monoclinic HfO2 (No. 14), W on the Hf site, charge -1, spin 3/2, about C1 symmetry, nucleus: Hf with 7 O at 2.05 to 2.26 Å, 3.37 Å from the atom with the most spin | PBEsol on HSE06 geometries | Voronoi atomic spin population ρ 0.012 electrons
In2O3 (Ia-3) with Ta on 3.12% of the In sites (9.5×10²⁰ cm⁻³), periodic array of neutral dopants, site beside 6 O, at the undoped r2SCAN lattice, site symmetry 2, no spin-orbit coupling | r2SCAN (remark: not checked against measurements; another form is close in energy, and other methods may prefer it) | impurity potential seen by electrons 1.21 eV from EC at a crystal momentum transfer of 0.62 Å⁻¹ (rms matrix element × V_cell) 26 eV Å³
clean Mo(110), ordered monolayer of the phosphonic acid C4H11O3P (R-PO(OH)2 → RPO3H* + ½ H2, R = butyl), 4.77 molecules per square nanometre, with 1 in the computational cell | BEEF-vdW on rev-vdW-DF2 geometries (remark: this kind of calculation missed its lab check; such changes were mostly too negative) | work function difference (coated minus uncoated) -2.59 eV
third transition state in the aqueous cleavage of the Si-Si bond of SiHF-Si on an edge of a ten-atom cage cut from silicon and capped with H, as on a (100) face (a cluster model of silicon) by F⁻, 3 further explicit waters, etchant at 1 mol/L, associative path; at this point: Si-O forms | ωB97M-V/SMD//B3LYP-D4 | intrinsic atomic orbital (IAO) charge on the Si center 1.34 e | leaving Si atom charge (IAO) -0.43 e | Wiberg bond index (WBI) for the incipient Si–O bond 0.19
corundum (Al2O3), Si on the Al site complexed with an O vacancy, charge 0, spin 1/2, about C1 symmetry, nucleus: Si with 3 O at 1.78 to 1.93 Å, part of the defect and with the most spin | PBEsol on HSE06 geometries (remark: this charge is never the stable one) | Voronoi atomic spin population ρ 0.257 electrons
2H-MoSe2 (P63/mmc), Na on Mo's site | DD-RSH-CAM (remark: this charge state isn't settled) | shortest Na–Se bond length, q = -3 2.66 angstrom | Na off-site displacement, q = -3 0.05 angstrom
wz-GaN:Zn,Nb with 25% Zn and 12.5% Nb as percentages of all cation sites, stress-free, Ga30Zn12Nb6N48 SQS supercell, one configuration, monodomain | r2SCAN (remark: not checked against measurements) | piezoelectric constant e33 0.98 C/m2 | piezoelectric constant e31 -0.35 C/m2 | piezoelectric constant e15 -0.19 C/m2 | effective thin-film piezoelectric coefficient e31,f -0.69 C/m2
SiOCH model surface of methylated a-SiO2 (2.8 Si-CH3/nm², 1.4 OH/nm²), bis(acetylacetonato)dicarbonylruthenium adsorbed on a full inhibitor layer of bis(dimethylamino)dimethylsilane (bound by SiMe2(NMe2)2 + H* → SiC4H12N* + C2H7N; 0.7 per nm²), supercell area of 1.45 nm² | transition-state theory on r2SCAN+rVV10 (remark: not checked against measurements; one patch of a glass that a learned potential made; the slab may have a lower form; with estimated vibrations) | Ea(molecular desorption, 250 °C) in the Arrhenius rate law 0.70 eV | log10 of the prefactor of molecular desorption in s⁻¹ at 250 °C 18.7 | lg(k_des/s⁻¹), molecular desorption, T = 150 °C 10.3 | lg(k_des/s⁻¹), molecular desorption, T = 250 °C 11.9 | lg(k_des/s⁻¹), molecular desorption, T = 350 °C 13.0
cubic Y2O3, Cl on the O site complexed with an O vacancy, lowest-energy structure on the migration pathway | r2SCAN (remark: a rival form or path lies close; not checked against measurements) | defect relaxation volume in charge state +3 at EF = E_VBM 14.0 Å³ | relaxation volume in charge state +3 with the Fermi level at the conduction band minimum 27.0 Å³
Ru(0001) under a methylated silica monolayer that faces it with 4 hydroxyl groups per Si8O12 cell, low-k dielectric model | r2SCAN (remark: not checked against measurements; an idealized interface) | work of adhesion, Wad 0.143 J/m^2
clean Cu(111), reaction Ru(dmbd)(CO)3 → Ru(dmbd)(CO)2* + CO* (Ru(dmbd)(CO)3 = tricarbonyl(2,3-dimethylbutadiene)ruthenium) at a full inhibitor layer of acetic acid (bound by AcOH → C2H3O2* + ½ H2; 6.7 per nm²), at a gas pressure of 10 Pa, in a 1.48 nm² simulation cell | transition-state theory on r2SCAN+rVV10 (remark: not checked against measurements; a higher saddle may lie on the way; a surface atom is drawn up, over an unknown barrier; from a constrained structure, not a true saddle; with estimated vibrations) | log10 of the first-order pre-exponential factor for reaction of the adsorbed species in s⁻¹ at 250 °C 11.1 | log10(k/s⁻¹) from the adsorbed state at 250 °C -11.6
clean Ru(0001), full inhibitor layer of (3-aminopropyl)triethoxysilane (bound by APTES → SiC9H22NO3* + ½ H2), in-plane cell area 1.57 nm², areal density of 1.3 molecules/nm² | r2SCAN+rVV10 | work function Φ 2.60 eV
InGaZnO4 quenched into the amorphous state at 270 K ps⁻¹, O atom (bonded to 2 In and 2 Zn; 3.83 Å from the defect) at an O vacancy holding two H (charge 0; as two H on metals; the missing O was bonded to 2 In and 1 Ga; nearest metals Ga at 1.8 Å, In at 2.3 Å, Zn at 2.8 Å, In at 2.9 Å and Zn at 3.5 Å) | r2SCAN (remark: such values missed their lab check; a learned potential made the glass; includes a lasting rearrangement of the glass) | ¹⁷O quadrupolar coupling constant C_Q 1.68 MHz | EFG tensor asymmetry 0.41
O vacancy occupied by a single H atom in a-Ga2O3, defect charge state 0, H environment: 3 bonded Ga (1.59, 2.12, 2.14 Å), nearest O (2.49 Å) | r2SCAN (remark: a learned potential made the glass) | Bader atomic charge of H -0.48 e
elementary step CHCHC* → CCHC* + H* on C-covered Rh(111) with 4.0 preadsorbed C atoms per nm², A = 1.01 nm² | r2SCAN+rVV10//rev-vdW-DF2 (remark: not checked against measurements; the layer rearranges into a higher form than its reference, and a lower one may exist; the slab's lower magnetic state isn't used) | reaction energy at infinite separation of the adsorbed species 0.26 eV
TaCp adsorbed on N-terminated ε-TaN(10-11) | rev-vdW-DF2 | net charge of the adsorbed species by Bader analysis 0.73 e | ΔWF on adsorption, 1.12 nm² per adsorbate -0.49 eV | upper end of the adsorbate's harmonic vibrational spectrum 3156 cm^-1